MoN contact to β-Ga2O3(100) by r2SCAN => specific interface energy γ_i -0.37 J m⁻²
Er2Pt on Ga2AsP(001) by r2SCAN => specific interface energy γ_i -0.86 J m⁻²